Q: What does r2SCAN+D3(BJ) give for H<sub>2</sub>I<sub>3</sub> (No. 43)?
A: The formation energy is -0.12 eV/atom.

Q: What does HSE06 give for Zr3W3Ge2Si (P-62m)?
A: The c<sub>33</sub> is 258.6 GPa, the c<sub>44</sub> is 118.1 GPa, the Poisson's ratio (Voigt–Reuss–Hill average) is 0.300, the v<sub>L</sub> (polycrystal) is 5.343 km s⁻¹, the transverse sound velocity v<sub>t</sub> of the polycrystalline aggregate is 2.857 km s⁻¹ and the Debye temperature from elastic constants is 369.3 K.

Q: What does PBEsol give for Sr<sub>2</sub>IrCuC (No. 123)?
A: The (ρλ)_ab is 57.41 10⁻¹⁶ Ω m², the ρ × λ parallel to the c axis is 7.933 10⁻¹⁶ Ω m², the Poisson's ratio (Voigt–Reuss–Hill average) is 0.284, the v<sub>L</sub> (polycrystal) is 4.234 km s⁻¹, the transverse sound velocity v<sub>t</sub> of the polycrystalline aggregate is 2.324 km s⁻¹ and the Debye temperature from elastic constants is 274.7 K.

Task: estimate the LDA+U result for Ti3TaN (Pm-3m).
Answer: calculated VBM–CBM gap 0.00 eV

Task: estimate the HSE06 result for BaSr2CaTe4 (P2/m).
Answer: calculated VBM–CBM gap 2.38 eV

Q: What does EAM (force field) give for CoNi<sub>5</sub> (No. 187)?
A: The isotropic shear modulus μ (Hill approximation) is 72.56 GPa, the isotropic Young's modulus in the Voigt–Reuss–Hill (VRH) scheme is 189.5 GPa, the c<sub>11</sub> is 297.2 GPa, the c<sub>12</sub> is 141.8 GPa, the c<sub>13</sub> is 83.93 GPa and the c<sub>33</sub> is 262.8 GPa.

Q: What does HSE06 give for ScAlN<sub>2</sub> (No. 123) (under an applied pressure of 4.5 GPa)?
A: The volume change is -1.823 %.

Q: What does PBEsol give for InAl<sub>3</sub>P<sub>4</sub> (No. 38) (under an applied pressure of 3 GPa)?
A: The calculated minimum direct band gap is 1.315 eV.